First-principles data

CCSD(T)//ωB97X-D3(BJ) run on the gas-phase dissociative ionization e⁻ + SiMe3(SMe) → SiMe2(SMe)⁺ + CH3 + 2 e⁻ (remark: not checked against measurements) finished: 0 K thermochemical limit for the reaction = 9.92 eV
PBE0-D3(BJ)//ωB97X-D3(BJ) run on ionizing electron–Ti(SH)3 collision in the gas phase that yields the Ti(SH)2 cation, a neutral SH fragment and 2 free electrons (remark: not checked against measurements) finished: 0 K thermochemical limit for the reaction = 10.83 eV